Task: estimate the GGA-PBEsol result for monoclinic Pr₂Ag₂O₅ (C2/m, #12).
Answer: density 7.801 g/cm3, average nearest-neighbor distance 2.152 angstrom, unit-cell edge length a 12.26 angstrom, lattice parameter b 4.164 angstrom, c 5.040 angstrom and conventional unit cell angle β 107.2 degrees